DFT results

- LaYTa2O8 [P2], +2.4% shear strain between [010] and [001]: HSE06+BSE (remark: doubtful) binding energy Eb of the lowest-energy direct exciton 0.976 eV, BSE refractive index at 589 nm 2.176
- LiO2Br [#138], +2.4% biaxial strain parallel to (001): HSE06+BSE binding energy Eb of the lowest-energy direct exciton 1.619 eV